Computed values

When ZnHg2S2Se (space group C2) is calculated with vdW-DF2 (remark: doubtful: it relaxed to a cell whose proportions differ from the given one's by over 8%), the bulk modulus is 21 GPa.
We ran r²SCAN on Mg3Cd3Se4Te2 (space group P3m1) and found that its bulk modulus is 46 GPa.
We ran MACE-MPA-0 (machine-learned potential) on CoZnAl2 (space group Cmcm) and found that its bulk modulus is 109 GPa.
We ran PBEsol on CeGd2In3 (space group P4/mmm) and found that its bulk modulus is 57 GPa.